Computed values

gas-phase reaction Hf(NH2)3(NMe2) → Hf(NH2)2(NMe2) + NH2; a collision-limit estimate on ωB97M-V//PBE0-D3(BJ) (remark: not checked against measurements; a structure keeps a stray imaginary mode); log10 of an upper bound on the high-pressure rate constant in s⁻¹ (200 °C): -30.8; log10 of an upper bound on the high-pressure rate constant in s⁻¹ (300 °C): -22.3; log10 of an upper bound on the high-pressure rate constant in s⁻¹ (400 °C): -16.4
Re-doped Σ13 (431)[-111] symmetric tilt grain boundary in bcc Mo, area per solute atom of 1.01 nm²; r2SCAN (remark: only its sign was checked against measurements); Rice-Wang change in the work of separation per solute atom (negative if embrittling) (solute at its most stable site on either fracture surface): 0.26 eV; change in the work of separation per area (solute at its most stable site on either fracture surface): 0.04 J/m²
Si, substitutional rhenium dopant (ReSi), charge 0, spin 1/2, about D2d symmetry, nucleus: Si with 3 Si at 2.36 to 2.37 Å and 1 Re at 2.37 Å, 2.37 Å from the atom with the most spin, mean of 4 alike; DD-PBE0 on HSE06 geometries (remark: a mean over unlike nuclei or directions; the isotropic part lacks core polarization); isotropic ²⁹Si hyperfine coupling a: 28.8 MHz; axial ²⁹Si hyperfine coupling b (A∥ = a + 2b): 0.76 MHz
an adlayer of NH on Co/Si-terminated CoSi(100), 1.17 nm² cell; rev-vdW-DF2 (remark: not checked against measurements; the surface itself rearranges); mean formation energy per adsorbate (17.9 per nm², against NH3(g) and H2(g)): 0.57 eV; mean formation energy per adsorbate (20.5 per nm², against NH3(g) and H2(g)): 0.69 eV
gaseous SnHI, name: hydridoiodotin; binary-encounter-Bethe (BEB) theory on Hartree-Fock orbitals with an ωB97M-V threshold (remark: not checked against measurements); total electron-impact ionization cross section at 70 eV: 10.2 Å²; total electron-impact ionization cross section at 100 eV: 9.11 Å²; total electron-impact ionization cross section at 200 eV: 6.42 Å²; total electron-impact ionization cross section at 500 eV: 3.44 Å²; total electron-impact ionization cross section at 1000 eV: 2.01 Å²
the reaction SiOH* → OH* + Si* on Ru(10-15); RPBE//rev-vdW-DF2 (remark: not checked against measurements); reaction energy (each species adsorbed separately): 0.08 eV
the gas-phase ion-pair formation e⁻ + CBrI3 → CBrI2⁺ + I⁻ + e⁻; PBE0-D3(BJ)//ωB97X-D3(BJ) (remark: not checked against measurements); thermochemical threshold energy at 0 K: 6.14 eV
F-terminated α-quartz SiO$_2$(0001) (9.7 F/nm²), etch step (*O)SiF3 + HCl(g) → *OH + SiClF3(g) (HCl breaking the last Si-O back bond; once the site has reacted with 1 HF), simulation cell of 1.44 nm²; HSE06-D3(BJ)//r2SCAN+rVV10 with a CCSD(T) cluster correction (remark: not checked against measurements); adsorption energy before reaction (negative if bound): -0.20 eV; reaction energy (from the separated reactants to the separated products): 0.48 eV; reaction energy (from the separated reactants to the adsorbed products, before desorption): 0.07 eV; desorption energy of the gaseous product: 0.42 eV
ZrCp(NMe2)3 adsorbed on hydroxylated hexagonal La2O3(0001), with 10.0 OH per nm², associative (non-dissociative) adsorption at 0.83 nm⁻²; RPBE-D3//r2SCAN+rVV10 (remark: not checked against measurements; one of several forms of this termination; the surface is metastable, as it has a lower form); adsorption energy (negative if bound): -1.30 eV
the gas-phase reaction Bi(OiPr)3 + NH3 → Bi(NH2)(OiPr)2 + iPrOH; PBE0-D3(BJ); magnitude of the transition state's imaginary frequency: 840 cm-1; N-H distance in the transition state (breaking bond): 1.199 Å; Bi-O distance in the transition state (breaking bond): 2.464 Å; O-H distance in the transition state (forming bond): 1.290 Å; Bi-N distance in the transition state (forming bond): 2.238 Å
CF$_2$(ads) on Rh(211); rev-vdW-DF2; net Bader charge on the adsorbate: -0.28 e; work function change on adsorption (one adsorbate per 1.07 nm²): 0.30 eV; highest harmonic wavenumber of the adsorbate: 1034 cm-1
rutile TiO2 with 2 Al for Ti and 1 O vacancy in 16 formula units, lowest arrangement found, (110) film at -1% biaxial strain, space group Fmm2, the ideal rutile cell's axes a ≤ b; PBEsol (remark: the same calculation in PBEsol on the r2SCAN+rVV10 structure missed its lab check; the rutile cell can't hold a distortion that may lower it; for one orientation of the dopants); optical permittivity along a: 6.08; optical permittivity along b: 6.08; optical permittivity along c: 7.53
•C≡C3 dangling-bond defect centered on a top-layer Si site near the SiO$_2$/4H-SiC{0001} interface (model 4), 1.1 Å from the SiO$_2$/4H-SiC(0001) Si-face interface (interface 1), on the 4H-SiC side; TASK (remark: one site in one model; shallow levels aren't counted); stable charge with the Fermi level at the VBM of 4H-SiC: 1 e; stable charge with the Fermi level at the CBM of 4H-SiC: 0.00 e
isolated Ca⁰–Sc⁰ atom pair, collision: head-on, energy: CM frame, electronic state: lowest found; scalar-relativistic CCSD(T) (remark: not checked against measurements; less sure, as one determinant describes the pair poorly); distance of closest approach (at 3 eV): 2.090 Å
V_O at the 180° domain wall parallel to (010) in the polar orthorhombic Pca2₁ phase of Hf$_{0.5}$Zr$_{0.5}$O$_2$, tetragonal distortion in phase across the boundary, polar layers not offset, cation planes alternating along the c axis, net charge 0, defect at nonpolar parent coordinates (0.25, 0.25, 0.25), O site of coordination number 4, 53 Å² of boundary per defect, boundary motion with O confined to its cation tetrahedron; HSE06 on r2SCAN+rVV10 geometries (remark: not checked against measurements); barrier for the wall to step through the defect (easier direction): 0.099 eV; barrier for the wall to step through the defect (harder direction): 0.197 eV; highest overall climb for the wall to pass the defect (easier direction): 0.213 eV; highest overall climb for the wall to pass the defect (harder direction): 0.235 eV; barrier for the same area of wall without the defect: 0.145 eV
gas-phase addition pathway from WOCl$_4$ + BCl$_3$ to W(BCl$_2$O)Cl$_5$; PBE0-D3(BJ)//ωB97X-D3(BJ) (remark: not checked against measurements); transition-state enthalpy at 298 K (relative to the separated reactants, singlet path, step 1 of 2): 46.5 kJ/mol
W (Im-3m), coherent twin boundary on (112); RPBE on r2SCAN geometries (remark: not checked against measurements); fault energy: 704 mJ/m²
(-111)-oriented β-ZrF$_4$ surface, reaction Zr(acac)3* + F* + Hacac(g) → Zr(acac)4* + HF(g) at a top Zr atom (originally bonded to 6 F), surface area of 1.80 nm² per cell; HSE06-D3(BJ)//r2SCAN+rVV10 (remark: not checked against measurements; a state may be metastable); reaction energy of the ligand's uptake: 0.54 eV
[Cr(H$_2$O)$_6$]³⁺(aq) + NH$_2$OH(aq) ⇌ [Cr(NH$_2$OH)(H$_2$O)$_5$]³⁺(aq) + H$_2$O, ligand, in any protonation state: hydroxylamine; PBE0-D3(BJ)/SMD//B3LYP-D4 with 12 explicit outer waters (remark: the same calculation in ωB97M-V/SMD missed its lab check; the method's mean absolute error on like measurements is 2.2 log units); log10 of the binding constant at 25 °C: 4.8
La-doped wurtzite GaN with La on 25% of cation sites, zero stress, one Ga$_{36}$La$_{12}$N$_{48}$ special quasirandom structure (SQS); LDA (remark: not checked against measurements); static permittivity perpendicular to c (at fixed strain): 15.17; static permittivity along c (at fixed strain): 17.95
dissociation of adsorbed C$_2$H$_5$ into C$_2$H$_4$* and H* on Si-terminated TaSi$_2$(10-12); optB88-vdW//rev-vdW-DF2 (remark: not checked against measurements); reaction energy (each species adsorbed separately): 0.36 eV
single manganese atom substituted into the iridium lattice 2.2 Å beneath the (111) face; rev-vdW-DF2 (remark: this method missed its lab check on pure metals); substitution energy (Mn taken from a free Mn atom, Ir returned to solid Ir): -4.83 eV; segregation energy (from the like site 4.4 Å deep, negative if this site is favored): -0.32 eV
AlN, potassium substitutional on aluminum (KAl), growth conditions chosen to minimise the dopant's formation energy, chemical potentials of 0 eV (K) and -2.23 eV (Al) referenced to the elements; r2SCAN with HSE06 band edges + a polaron self-interaction correction (remark: not converged with the cell's size; not checked against measurements); formation energy with Fermi level at valence band top (charge -1): 8.87 eV
InP, vanadium substitutional on indium, charge-neutral, N↑ − N↓ = 2; HSE06 (partly with r2SCAN force constants) + T-matrix and Boltzmann transport (remark: the same calculation in r2SCAN missed its lab check; leaves out scattering by the defect's spin or reorientation); lattice thermal conductivity at 300 K (1e17 defects/cm³): 71.6 W/(m K); lattice thermal conductivity at 300 K (1e18 defects/cm³): 70.6 W/(m K); lattice thermal conductivity at 300 K (1e19 defects/cm³): 63.3 W/(m K); lattice thermal conductivity at 300 K (1e20 defects/cm³): 37.3 W/(m K); lattice thermal conductivity at 300 K (1e21 defects/cm³): 15.2 W/(m K)
gas-phase reaction GeCl4(CO) → GeCl4 + CO; CCSD(T)//PBE0-D3(BJ) (remark: not checked against measurements; a ligand is only loosely held); bond dissociation enthalpy at 298 K: 1.5 kJ/mol
gaseous WF4Cl, name: chlorotetrafluorotungsten; ωB97X-D3(BJ); shortest W-F distance (center to ligand): 1.820 Å; longest W-F distance (center to ligand): 1.889 Å; W-Cl distance: 2.226 Å; smallest Cl-W-F angle: 92 degrees; largest Cl-W-F angle: 113 degrees; smallest F-W-F angle: 89 degrees
the gas-phase ligand exchange CoCp2 + AlCl3 → CoCpCl + AlCpCl2; ωB97X-D3(BJ); Co-C distance (reacting bond in the first reactant): 2.08 Å; Co-C Mayer bond order (reacting bond in the first reactant): 2.18; Hirshfeld charge on the Co in the first reactant: 0.12 e; Al-Cl distance (reacting bond in the second reactant): 2.07 Å; Al-Cl Mayer bond order (reacting bond in the second reactant): 1.27; Hirshfeld charge on the Al in the second reactant: 0.54 e
Nb, cobalt-vacancy pair (CoNb–VNb), at the lowest point of the migration energy curve; r2SCAN (remark: the same calculation in PBEsol missed its lab check); lowest principal value of the elastic dipole (positive if it expands the crystal): -17.3 eV; middle principal value of the elastic dipole (positive if it expands the crystal): -17.3 eV; highest principal value of the elastic dipole (positive if it expands the crystal): -15.7 eV
IrBaGe$_3$ (I4mm, no. 107), r2SCAN-optimized geometry; LAK; product ρλ of resistivity and mean free path (constant mean free path, along a): 24.7 ×10⁻¹⁶ Ω m²; product ρλ of resistivity and mean free path (constant mean free path, along c): 15.6 ×10⁻¹⁶ Ω m²; product ρλ of resistivity and mean free path (constant mean free path, from the conductivity's mean over directions): 20.6 ×10⁻¹⁶ Ω m²
melt-quenched amorphous InGaZnO$_4$ (quench rate 3 K/ps), O atom (neighbours Ga at 1.80 Å (which has 4 O), Zn at 1.93 Å (4 O), In at 2.21 Å (6 O)), sample from quench run 2, no defects, structurally rearranged to lower energy, line broadening of 1 eV, absolute energy scale set by the measured peak of ZnO; r2SCAN with a full core hole (remark: such values missed their lab check; a learned potential made the glass); onset of the O K-edge absorption (where the cross-section reaches 0.25 Mb): 532.03 eV; centroid of the O K-edge absorption (over 528 to 548 eV): 538.73 eV; peak energy of the O K-edge absorption (1st of 3 peaks): 533.8 eV; peak energy of the O K-edge absorption (2nd of 3 peaks): 537.5 eV; peak energy of the O K-edge absorption (3rd of 3 peaks): 546.6 eV
Zn/Si co-doped rocksalt GaN with 8.33% Zn and 8.33% Si on the cation sites, zero stress, one Ga$_{40}$Zn$_4$Si$_4$N$_{48}$ special quasirandom structure (SQS); LDA (remark: not checked against measurements); lattice constant a: 4.167 Å
Ca/Sn co-substituted wurtzite AlN with cation-site fractions of 4.17% Ca and 4.17% Sn, fully relaxed, single Al$_{44}$Ca$_2$Sn$_2$N$_{48}$ SQS, single domain; LDA (remark: not checked against measurements); elastic constant C11: 363 GPa; elastic constant C12: 139 GPa; elastic constant C13: 115 GPa; elastic constant C33: 335 GPa; elastic constant C44: 105 GPa